With DFT (r2SCAN), we obtain for Zr2AgAuZn2 [P-6m2] (at 7.5 GPa) a dilatation ΔV/V of -5.362 %.